First-principles data

1. monoclinic Li3La7Fe2O16 [Cm]: r2SCAN meta-GGA enthalpy of formation -3.0 eV/atom
2. orthorhombic Hf2ZrSi2 [Cmmm]: r2SCAN meta-GGA theoretical density 9.20 g/cm3, formation energy ΔEcp relative to the most competing phases 1 meV per atom, crystal binding energy relative to isolated atoms 6.43 eV/atom, total DOS at the Fermi energy 0.68 per eV per atom